First-principles data

With ωB97M-V//r²SCAN+rVV10, we obtain for the reaction Ru(dmbd)(CO)2* + H2 → Ru(dmbd)(CO)(H2)* + CO (with the co-reactant's H-H bond parted) on amorphous Si3N4 with 4.3 NH2 and 4.3 NH per nm², carrying the product of Ru(dmbd)(CO)3 → Ru(dmbd)(CO)2* + CO (1.16 nm² periodic slab model) (remark: not checked against measurements; its edge-sharing tetrahedra may be unusually reactive; one patch of a glass that a learned potential made; the ligand could probably leave far faster unaided; the slab has a lower form) an activation barrier (from the adsorbed state) of 1.83 eV and a transition-state energy (relative to the separated reactants) of 1.74 eV.

With RPBE//r²SCAN+rVV10, we obtain for the etch step (*Ge)(*Si)(*SiH)SiF + HF(g) + H2O(g) → (*Ge)(*Si)SiF2 + *SiH2 + H2O(g) (HF breaking the Si-Si dimer bond, with H2O as the proton's relay; Ge in place of one of the site's Si neighbours) on Si(100)-(2×1), with one H on each dimer atom (1.18 nm² cell) (remark: r2SCAN+rVV10 missed its lab check on barriers) an activation barrier (from the adsorbed state) of 1.44 eV, a transition-state energy (relative to the separated reactants) of 1.14 eV and a reverse barrier (from the adsorbed products) of 2.03 eV.

Calculations on the reaction O-H* + Si(nPr)(OMe)3 → O-Si(nPr)(OMe)2* + MeOH (Si(nPr)(OMe)3 = trimethoxy(propyl)silane) on methylated amorphous SiO2 (a model of SiOCH), with 2.8 Si-CH3 and 1.4 OH per nm² (1.45 nm² cell) with rev-vdW-DF2//r²SCAN+rVV10 (remark: r2SCAN+rVV10 missed its lab check on barriers; one patch of a glass that a learned potential made; the saddle covers only part of the step; the slab may have a lower form) yield an activation barrier (from the adsorbed state) of 1.17 eV and a transition-state energy (relative to the separated reactants) of 0.24 eV.

With r²SCAN+rVV10, we obtain for the etch step *Zr + *OH + HCl(g) + H2O(g) → *Zr-Cl + H2O(g) + H2O(g) (HCl turning OH into H2O, with H2O as the proton's relay) on ZrO$_{2}$($\bar{1}$11) in the monoclinic phase, hydroxylated with 4.5 bridge-site OH per nm² (in-plane supercell area: 1.33 nm2) (remark: not checked against measurements; no saddle was found) an activation barrier (from the start of the path) of 0.00 eV.

With ωB97M-V//r²SCAN+rVV10, we obtain for the reaction N-H* + WF6 → N-WF5* + HF (first ligand exchange) on AlN(10-10), with one NH2 on each top Al and one H on each top N (0.93 nm² cell) (remark: r2SCAN+rVV10 missed its lab check on barriers; other bonds change too) an activation barrier (from the adsorbed state) of 0.98 eV, a transition-state energy (relative to the separated reactants) of -0.39 eV, a reverse barrier (from the adsorbed products) of 1.20 eV and an overall barrier (largest rise from any state to a later one, desorption included) of 0.98 eV.

Calculations on the reaction Sn (adatom) + Si (top layer) → Sn (top layer) + Si (adatom) (an adatom's exchange into the top layer) on clean Si(001)-(2×1) (2.36 nm² simulation cell) with HSE06-D3(BJ)//r²SCAN+rVV10 (remark: not checked against measurements; a bare dimer is flat rather than buckled in some state; a structure isn't fully relaxed; its electronic state is in doubt) yield an activation barrier of 1.36 eV, a reverse barrier of 1.13 eV and an overall barrier (largest rise from any state to a later one) of 1.37 eV.

Calculations on the reaction C5H9O2* + H* → tBuCOOH at a full inhibitor layer of pivalic acid (bound by tBuCOOH + OH* → C5H9O2* + H2O; 3.3 per nm²) on amorphous HfO2 with 6.7 OH per nm² (1.19 nm² cell) with optB88-vdW//r²SCAN+rVV10 (remark: r2SCAN+rVV10 missed its lab check on layers' densities and losses; from a constrained structure, not a true saddle; one patch of a glass that a learned potential made) yield an activation barrier of 0.78 eV.

With optB88-vdW//r²SCAN+rVV10, we obtain for the reaction MoCl5 → MoCl5* (between the inhibitors) at a full inhibitor layer of aniline (bound by aniline + OH* → C6H6N* + H2O; 3.6 per nm²) on wz-CoO(0001) with 5.7 bridging OH nm⁻², as a model of the native oxide on cobalt (1.40 nm² periodic slab model) (remark: not checked against measurements; its electronic state is in doubt; the adsorbed precursor is ionized, so this holds only at about one per cell; the top may be a constrained point on the way into the layer; this method nearly closes the oxide's gap) an activation barrier (from the adsorbed state) of 0.58 eV.

Calculations on the reaction Si-O + HF → Si-F + H-O of one molecule with one Si-O bond in Si$_{4}$O$_{5}$N$_{2}$ (amorphous) (at the bond with the most stable TS found) with r²SCAN on r²SCAN+rVV10 geometries (remark: barely checked against measurements; a learned potential made the glass; probably about 0.2 eV too low, to judge by coupled cluster on molecules) yield an activation barrier (from the molecule's lowest state beside the bond) of 0.65 eV.

With HSE06-D3(BJ)//r²SCAN+rVV10, we obtain for the ligand transfer O* + TiF4 → O-TiF3* + F*, which hands F to a top Mo atom (originally bonded to 6 O) on bare (010) surface of α-MoO$_{3}$ (in-plane supercell area: 1.29 nm2) (remark: not checked against measurements; a lower path may exist; the slab may be too thin) an activation barrier (from the adsorbed state) of 1.03 eV, a transition-state energy (relative to the separated reactants) of 0.62 eV, a reverse barrier of 0.04 eV and an overall barrier (largest rise from any state to a later one) of 1.03 eV.

Calculations on the reaction Zr(NMe2)4 → Zr(NMe2)3* + NMe2* (Zr(NMe2)4 = tetrakis(dimethylamido)zirconium) on a-Al$_{2}$O$_{3}$ slab with 7.2 surface OH per nm² (1.11 nm² periodic slab model) with rev-vdW-DF2//r²SCAN+rVV10 (remark: r2SCAN+rVV10 missed its lab check on barriers; crowded by its periodic images; includes a surface proton's move; one patch of a glass that a learned potential made; other bonds change too; the saddle may be that of another motion; the slab has a lower form) yield an activation barrier (from the adsorbed state) of 1.00 eV.

Calculations on the reaction Hf(NMe2)4 → Hf(NMe2)3* + NMe2* (Hf(NMe2)4 = tetrakis(dimethylamido)hafnium) at a full inhibitor layer of CF3COOH (bound by CF3COOH → C2O2F3* + ½ H2; 6.1 per nm²) on clean Cu(111) (1.48 nm² periodic slab model) with r²SCAN+rVV10 (remark: not checked against measurements; a lower path may exist; from a constrained structure, not a true saddle; the adsorbed precursor is ionized, so this holds only at about one per cell; the inhibitors move aside, over an unknown barrier) yield an activation barrier (from the adsorbed state) of 4.71 eV.

Calculations on the reaction [C5H4N]* + MoCl5 → Cl* + [C5H4N]MoCl4* at a full inhibitor layer of pyridine (bound by pyridine → C5H4N* + ½ H2; 4.5 per nm²) on TiN(100) (clean surface) (1.78 nm² periodic slab model) with rev-vdW-DF2//r²SCAN+rVV10 (remark: not checked against measurements; a structure isn't fully relaxed; from a constrained structure, not a true saddle; its electronic state is in doubt; the adsorbed precursor is ionized, so this holds only at about one per cell) yield an activation barrier (from the adsorbed state) of 3.89 eV.

Calculations on the reaction Si-O + H2O → Si-OH + H-O of one molecule with one Si-O bond in MgSiO$_{3}$ (amorphous) (attack on Si in one SiO4 unit, breaking a representative 1.61 Å bond to O with 1 Si and 3 Mg neighbors at 82°, 99° and 113° to that bond) with PBE0-D3(BJ) on r²SCAN+rVV10 geometries (remark: barely checked against measurements; a learned potential made the glass; other bonds change too; probably about 0.2 eV too low, to judge by coupled cluster on molecules; the search is unsure in glasses with a metal; includes the molecule's move from another atom, where it may react more easily; the attacked bond doesn't fully break) yield an activation barrier (from the molecule's lowest state beside the bond) of 1.42 eV.

Calculations on the reaction Sn (second layer) + Ge (top layer) → Sn (top layer) + Ge (second layer) (direct exchange between the top two layers; the two bonded atoms swap places directly, with no adatom or vacancy to help) on clean Ge(001)-(2×1) (2.56 nm² simulation cell) with r²SCAN+rVV10 (remark: not checked against measurements; a bare dimer is flat rather than buckled in some state; a structure isn't fully relaxed; its electronic state is in doubt) yield an activation barrier of 1.37 eV, a reverse barrier of 1.59 eV and an overall barrier (largest rise from any state to a later one) of 1.37 eV.

Calculations on the reaction Ru(CO)3(tmm·H)* + H2 → RuH(CO)3(tmm·H)* + H* (with that H on an atom that held the fragment, and then RuC7H8O3 leaves to the gas) on surface product of Ru(tmm)(CO)$_{3}$ + O-H* → O-Ru(CO)$_{3}$(tmm·H)* on a-TiO$_{2}$ with 4.1 OH sites per square nanometer (1.46 nm² periodic slab model) with rev-vdW-DF2//r²SCAN+rVV10 (remark: not checked against measurements; a lower path may exist; one patch of a glass that a learned potential made) yield an activation barrier (from the adsorbed state) of 1.20 eV and a transition-state energy (relative to the separated reactants) of 1.16 eV.